Within r2SCAN with HSE06 band edges, a missing phosphorus atom in Ca3AlP3 (Pnma) (site 4c at 0.24 0.25 0.63, in the growth that favours it most) (remark: further charges may be stable) is found to have a defect formation enthalpy with the Fermi energy at midgap of 0.69 eV.

A missing indium atom in In2Se2S (I4_1md) (in the growth that favours it most) was studied in r2SCAN+rVV10 with HSE06 band edges (remark: further charges may be stable), where its defect formation enthalpy with the Fermi energy at midgap equals 1.57 eV.